DFT results

1. Ag2MgSnSe4 (I-42m): HSE06 + spin-orbit coupling a-axis Seebeck coefficient α_a (undoped, T = 600 K) -550 μV/K, a-axis Seebeck coefficient α_a (undoped, T = 900 K) -355 μV/K, thermopower S (undoped, c direction, 600 K) -579 μV/K, thermopower S (undoped, c direction, 900 K) -402 μV/K
2. Hf3PN6 (Cmc21): r2SCAN + spin-orbit coupling (remark: The undoped crystal's own electrons and holes change the coefficient by 10 μV/K or more up to 10²¹ per cm³ at 300 K, up to 10²¹ at 600 K and up to 10²¹ at 900 K, and the second set's often at heavier doping and lower temperature too. Those values, of which some even have their sign reversed, hang on the overlap, and on giving electrons and holes the same relaxation time. r2SCAN can close a real gap. HSE06 gives these bands no gap) intrinsic thermopower at 300 K -1 μV/K, intrinsic thermopower at 600 K -2 μV/K, intrinsic thermopower at 900 K -3 μV/K
3. TiPbO4 (I41md): r2SCAN + spin-orbit coupling intrinsic thermopower at 900 K -598 μV/K
4. Bi2O5S (P1): r2SCAN + spin-orbit coupling Seebeck coefficient along the maximum-conductivity direction at zero doping and T = 900 K 183 μV/K, S (undoped, second-best conducting axis, 900 K) -290 μV/K, S (undoped, third-best conducting axis, 900 K) -301 μV/K